According to rev-vdW-DF2, solid Ru(C5Me5)(C6H9O) (C6H9O has SMILES C=C(C)C=C(C)[O-]) (molecular solid, space group P212121, 4 formula units in the primitive cell) has an average Ru–O bond length of 2.180 Å, an average Ru–C bond length of 2.183 Å, a nearest O–H distance between neighboring molecules of 2.38 Å, a closest intermolecular H···H contact of 2.18 Å and a nearest C–H distance between neighboring molecules of 2.79 Å.

According to rev-vdW-DF2, solid Ru(C8H10O)(acac)2 (C8H10O has SMILES C1=CC2CC=CC(C1)O2) (crystal of discrete molecules packed in P-1, 2 f.u. in the primitive cell) has an average Ru–O bond length of 2.080 Å, an average Ru–C bond length of 2.189 Å, a nearest C–H distance between neighboring molecules of 2.68 Å, a closest intermolecular H···H contact of 2.16 Å and a nearest O–H distance between neighboring molecules of 2.50 Å.